{"compound": "In-Ga-O in the amorphous phase (In:Ga at. ratio 3:1)", "system": "O atom (bonded to 2 In and 1 Ga; 3.19 Å from the defect) (the higher in coupling of 2 such) at an O vacancy (charge 0; the missing O was bonded to 3 In and 1 Ga; nearest metals In at 1.9 Å, In at 2.2 Å, In at 2.5 Å, Ga at 3.1 Å and Ga at 3.5 Å)", "method": "HSE06 on r²SCAN geometries", "remark": "such values missed their lab check; a learned potential made the glass; it may ionize in a larger cell; includes a lasting rearrangement of the glass", "quadrupole coupling C_Q of ¹⁷O [MHz]": 5.27}
{"compound": "low-density amorphous InGaZnO4 (4.75 g/cm³)", "system": "O atom (bonded to 2 In and 1 Zn at 1.82 to 2.12 Å), defect-free, quenched sample 7", "method": "r2SCAN", "remark": "such values missed their lab check; a learned potential made the glass; the sign means little, as η is near 1", "quadrupole coupling C_Q of ¹⁷O [MHz]": 2.72, "field-gradient asymmetry η": 0.99}